Computed values

compound; symmetry; system; functional; DOS near EF (about ±0.2 eV) [states/eV per atom]; spin polarisation of the electronic states near the Fermi level [%]; max. atomic spin moment ms [μ_B]
hcp Ni; P63/mmc; (10-10) surface, 8.5 Å film; r²SCAN+rVV10; 1.290; -78.48; 0.864